Calculated properties

ωB97M-V/SMD//B3LYP-D4 with 12 explicit outer waters predicts that the [IrCl3(H2O)3] species in an aqueous medium (octahedral, spin multiplicity 1) has a total intrinsic atomic orbital charge on the outer waters of 0.26 e.
DD-PBE0 on HSE06 geometries predicts that the point defect N_O in zinc oxide (net charge +2, electron spin 1/2, roughly Cs local symmetry) (remark: this charge is never the stable one) has a net spin on all the N atoms of 0.51 electrons, a net spin on all the O atoms of 0.41 electrons and a net spin on all the Zn atoms of 0.09 electrons.
r2SCAN+rVV10 predicts that a surface Co atom (bonded to 7 Si, and to Ge of the adsorbate; 0.4 Å below the adsorbate-free surface's top heavy atom) beside reacted GeCl4 (split into Cl3Ge (on Co and Si) and Cl (on Co and Si)) on bare CoSi2(111), ending in a Si-Co-Si trilayer (coverage 0.91 per nm²) (remark: other products may be lower) has a shortest bond length Co-Si of 2.26 Å, a longest bond length Co-Si of 2.50 Å and a bond length Co-Ge (to the adsorbate) of 2.24 Å.
harmonic transition-state theory on r2SCAN+rVV10//rev-vdW-DF2 gives CH3CCHC(CH)O(ads) → CH3CCHC(C)O(ads) + H(ads) on the Mo(321) surface (remark: the same calculation in rev-vdW-DF2 missed its lab check on barriers) a log10 of the forward rate constant in s⁻¹ (200 °C) of 10.4, a log10 of the forward rate constant in s⁻¹ (300 °C) of 10.9, a log10 of the forward rate constant in s⁻¹ (400 °C) of 11.3 and a log10 of the backward rate constant in s⁻¹ (300 °C, per site at unit coverages) of 3.7.
PBE0-D3(BJ) gives the gas-phase reaction SnH3(NMe2) → SnH4 + MeN=CH2 a magnitude of the transition state's imaginary frequency of 1010 cm-1, a C-H distance in the transition state (breaking bond) of 1.459 Å, a Sn-N distance in the transition state (breaking bond) of 2.397 Å and a Sn-H distance in the transition state (forming bond) of 1.941 Å.
r2SCAN+SOC predicts that zirconium aluminum carbide (Zr2Al4C5) [R-3m] (r2SCAN-optimized geometry) has a mean Fermi velocity of 4.41 ×10⁵ m/s.
rev-vdW-DF2 predicts that the reaction Ru(chd)(CO)3* → Ru(cyclo[CH2CHCHCHCHCH])(CO)3* + H* on Ru(10-15) (chd: 1,3-cyclohexadiene) (remark: the barrier may be far too high, as the path may not begin at the reactant's lowest pose; it probably has a faster way to split) has a C-H distance in the transition state (breaking bond) of 1.47 Å, a magnitude of the transition state's imaginary frequency (rigid slab) of 844 cm-1, a net Bader charge on the adsorbate in the transition state of -1.44 e and a zero-point correction to the forward barrier of -0.23 eV.
r2SCAN ΔSCF on HSE06 geometries gives a Si atom (bonded to 4 Si at 2.32 to 2.40 Å; 1.8 Å into the Si from the interface) in a stack of HfSiO4 on Si(001) (remark: atoms' shifts narrowly missed their lab check; one small model of the interface; the frozen core made Si's shifts 12% too large in test molecules) a core-level Si 2p binding-energy shift (relative to the mean line inside the Si) of -0.21 eV.
transition-state theory on rev-vdW-DF2//r2SCAN+rVV10 gives the reaction Ru(tmm)(CO)3 → Ru(tmm)(CO)2* + CO (Ru(tmm)(CO)3 = tricarbonyl(trimethylenemethane)ruthenium) at a full inhibitor layer of bis(dimethylamino)dimethylsilane (bound by SiMe2(NMe2)2 + H* → SiC4H12N* + C2H7N; 3.1 per nm²) on amorphous Ta2O5 with 4.7 OH per 100 Å² of surface (surface cell area 1.27 nm², p = 10 Pa) (remark: not checked against measurements; from a constrained structure, not a true saddle; one patch of a glass that a learned potential made; the slab has a lower form; with estimated vibrations) a log10 of the rate constant of the reaction from the adsorbed state in s⁻¹ (250 °C) of -31.1.
TASK on r2SCAN geometries gives the β polymorph of Ga2O3 (C2/m) with 9.5×10²⁰ cerium atoms per cm³ in place of 2.5% of its gallium atoms (periodic supercell, dopant charge state q = 0, site next to 6 O, undoped r2SCAN cell parameters, SOC not included) (remark: not checked against measurements; dopant states pin the Fermi level, so the carrier count is an estimate) a dopant scattering potential for electrons (rms matrix element times cell volume, between states 0.67 Å⁻¹ apart and 1.19 eV from the band edge) of 31 eV Å³.
PBEsol on r2SCAN+rVV10 geometries predicts that SrTiO3 in the perovskite structure with 1 Al and 1 F substituting for Ti and O, respectively, per 4 f.u. (lowest-energy configuration found, zero stress, space group P4, pseudocubic axes with a ≤ b ≤ c) (remark: not checked against measurements) has a mean Born effective charge of Sr along a of 2.51 e, a mean Born effective charge of Sr along b of 2.51 e, a mean Born effective charge of Sr along c of 2.68 e, a mean Born effective charge of Ti along a of 6.52 e, a mean Born effective charge of Ti along b of 6.52 e and a mean Born effective charge of Ti along c of 5.94 e.
PBEsol + Kubo-Greenwood gives randomly placed Si vacancies in RuSi [Pm-3m] (2.8 per 100 lattice sites, or 6% of the Si sites, atoms at rest, averaged over directions) (remark: not checked against measurements; the extrapolation to zero broadening is over 20% unsure; may be somewhat high, as the method gives the perfect crystal a resistivity too) a residual resistivity of 10.7 μΩ cm and a residual resistivity per defect concentration of 3.8 μΩ cm per % of sites.
HSE06 on r2SCAN geometries predicts that an O atom (bonded to 1 In, 1 Ga and 1 Zn; 2.69 Å from the defect) at interstitial H (charge -1; as a hydroxyl; nearest metals Ga at 2.4 Å, In at 2.5 Å, In at 2.6 Å, In at 2.8 Å and Ga at 3.0 Å) in low-density amorphous InGaZnO4 (4.75 g/cm³) (remark: such values missed their lab check; a learned potential made the glass; it may ionize in a larger cell; metals trap two of the electrons, and in HSE06 such forms are almost never as stable as charge +1; the sign means little, as η is near 1) has a quadrupole coupling C_Q of ¹⁷O of -5.42 MHz.
r2SCAN meta-GGA gives a freestanding 0.22-nm-thick (111)-oriented thin film of rhodium [Fm-3m] (1 ML, T = 300 K, I ∥ [1-21]) (remark: not checked against measurements; magnetic here, unlike the bulk, perhaps spuriously) a ballistic conductance per width (Fermi level shifted by -0.2 eV) of 8.98 G₀/nm, a ballistic conductance per width (Fermi level shifted by -0.1 eV) of 9.00 G₀/nm, a ballistic conductance per width (Fermi level shifted by +0.1 eV) of 9.09 G₀/nm and a ballistic conductance per width (Fermi level shifted by +0.2 eV) of 8.97 G₀/nm.
ωB97M-V//ωB97X-D3(BJ) predicts that the gas-phase ion-pair formation e⁻ + RhCp(OH2) → RhCp⁻ + H2O⁺ + e⁻ (remark: not checked against measurements) has a thermochemical threshold energy at 0 K of 12.51 eV.
DFT-LDA gives Al-substituted rutile TiO2 with interstitial hydrogen (8-f.u. supercell, 1 Al_Ti, 1 H_i) (minimum-energy arrangement among those tried, (001) film, biaxial in-plane strain = 0%, P1, ideal rutile coordinate system with a ≤ b, monodomain, strain clamped, T = 0 K) (remark: the same calculation in r2SCAN+rVV10 missed its lab check; undoped rutile TiO2 comes out much too soft) a mean static permittivity of 118, a static permittivity normal to the film of 123, a static permittivity along a of 99.9, a static permittivity along b of 130 and a static permittivity along c of 123.
scalar-relativistic LDA predicts that the B–Rh pair (neutral atoms, isolated) (ΔE = E_pair − ΣE_atom, lowest electronic state identified) (remark: not checked against measurements) has an interaction energy (0.4 Å apart) of 880.4 eV, an interaction energy (0.45 Å apart) of 633.9 eV, an interaction energy (0.5 Å apart) of 468.0 eV, an interaction energy (0.6 Å apart) of 266.9 eV, an interaction energy (0.7 Å apart) of 154.4 eV and an interaction energy (0.8 Å apart) of 86.98 eV.
RPBE gives CrB-type vanadium monoboride (remark: not checked against measurements) an electron-phonon coupling constant λ of 0.191, a transport electron-phonon coupling constant λ_tr (along a) of 0.187, a transport electron-phonon coupling constant λ_tr (along b) of 0.195, a transport electron-phonon coupling constant λ_tr (along c) of 0.192 and a logarithmic average phonon energy ω_log of 41.0 meV.
rev-vdW-DF2//r2SCAN+rVV10 predicts that the etch step CHF3(g) → CF2 (near the surface, with no covalent bond to it) + F (on 1 Sn) + H (on 1 O) (CHF3 breaking its C-F bond) on bare SnO2 rutile (110) (lateral cell size: 1.29 nm²) (remark: not checked against measurements; sensitive to the slab's thickness; the product is barely a minimum) has a reverse barrier of 0.00 eV.
rev-vdW-DF2 gives the band of the O-H stretch of hydrogen-bonded OH bonded to Si (the 2nd highest in wavenumber of 3 such; one mode per cell) at the reacting site before the step O-H* + O-Hf(C5H5)(NMe2)2* → (O)2Hf(C5H5)(NMe2)* + HNMe2 (earlier: HfCp(NMe2)3 binds at O-H and loses NMe2 as HNMe2) on SiO2 (amorphous, surface OH: 4.1 nm⁻²) (slab model with a cell area of 1.5 nm²) (remark: one small patch, and a learned potential made the glass) a mean length of the stretching bonds of 0.992 Å.
LC-ωPBE-D3(BJ)/SMD//B3LYP-D4 gives the reaction of the F⁻ anion with GeH(OH)2–SiH3 (model compound for SiGe) that cleaves the Ge–Si linkage in water (extra explicit waters: 3, etchant: 1 M, mechanism: associative) (remark: this method missed its lab check) a Gibbs energy of the product complex relative to the separated reactants (25 °C) of 11.3 kJ/mol.
ωB97M-V with measured sublimation enthalpies and rev-vdW-DF2's formation energy of the solid gives the reaction 1/2 [RhCl(PF3)2]2(g) + 2 AlI3(g) → RhAl(s) + AlClI2(g) + 2 PF3(g) + 2 I2(g) (remark: this method missed its lab check) a reaction enthalpy at 298 K of 1.50 eV.
r2SCAN+rVV10 gives acetylacetone (enol) adsorbed on amorphous HfO2 with 6.7 F per nm² (adsorbed without dissociation, 0.84/nm²) (remark: one small patch, and a learned potential made the glass; the surface is metastable, as it has a lower form) a shortest bond from adsorbate O to surface Hf of 2.29 Å, a largest change in O-H bond length on adsorption of -0.035 Å, a largest change in C-O bond length on adsorption of 0.017 Å and a largest change in C-C bond length on adsorption of -0.013 Å.
transition-state theory on ωB97M-V//r2SCAN+rVV10 gives MoF6 adsorbed on bare amorphous Al2O3 substrate (surface cell area 1.11 nm², p = 10 Pa) (remark: not checked against measurements; one patch of a glass that a learned potential made; the adsorbed molecule has a nearly broken bond) a log10 of the equilibrium fractional coverage by the intact molecule, ignoring reactions (250 °C) of 0.0.